Zr3Co2Ga4 (P-6), neutral Ga-on-Co antisite (next to 3 Ga and 6 Zr), 27-atom cell; DFT (PBEsol); electronic density of states near the Fermi level (within about 0.4 eV) 0.436 states/eV per atom